Calculated properties

We ran r²SCAN on missing O atom with H added, near the boundary of amorphous SiO2 on amorphous InGaZnO4 (model 2) (within non-crystalline InGaZnO4, 6.6 Å from interface no. 1) (remark: one site in one model; a nearby site is lower; a lower state of another sort isn't counted; a lower structure may be missing; the passivant doesn't stay bonded at the defect; not checked against measurements) and found that its binding energy (positive if bound) relative to a free H atom (charge +2 before and after) is 3.11 eV.